1. sinoite (Si2N2O), Bi_Si, charge 0, spin 1/2, about C1 symmetry, nucleus: Bi with 1 O at 2.10 Å and 3 N at 2.10 to 2.12 Å, part of the defect, 2.1 Å from the atom with the most spin: hybrid DFT (HSE06) (remark: the isotropic part lacks core polarization) Fermi contact hyperfine coupling of ²⁰⁹Bi 19655 MHz, b for ²⁰⁹Bi (A∥ = a + 2b) 78.4 MHz
2. Si-I, Bi_Si–V_Si center, charge +1, spin 1, about Cs symmetry, nucleus: Bi with 3 Si at 2.74 to 2.77 Å, part of the defect, 3.31 Å from the atom with the most spin: r2SCAN on HSE06 geometries (remark: the ground state is unsure; the isotropic part lacks core polarization) Fermi contact hyperfine coupling of ²⁰⁹Bi 3110 MHz, b for ²⁰⁹Bi (A∥ = a + 2b) 26.7 MHz